Calculated properties

MoRu in Pmmn was studied in BLYP, where its density of states within about 0.4 eV of the Fermi level equals 1.015 states/eV per atom.
GaLiS4Zn2 in I-42m was studied in r2SCAN, where its formation energy equals -1.1 eV per atom.